Computed values

Q: What does r2SCAN+rVV10 give for amorphous Zr0.6Sr0.4O1.6 (remark: a learned potential made the glass)?
A: The harmonic heat capacity (100 K) is 0.201 J/(g K), the harmonic heat capacity (150 K) is 0.295 J/(g K), the harmonic heat capacity (200 K) is 0.365 J/(g K), the harmonic heat capacity (250 K) is 0.413 J/(g K), the harmonic heat capacity (300 K) is 0.448 J/(g K) and the harmonic heat capacity (400 K) is 0.490 J/(g K).

Task: estimate the r2SCAN+rVV10 result for amorphous ZnSnOx (Zn:Sn = 54:46) (remark: a learned potential made the glass).
Answer: Cahill-Pohl minimum thermal conductivity at 300 K 0.97 W/(m K), Cahill-Pohl minimum thermal conductivity at high temperature 1.1 W/(m K), longitudinal speed of sound 5.22 km/s and transverse speed of sound 2.63 km/s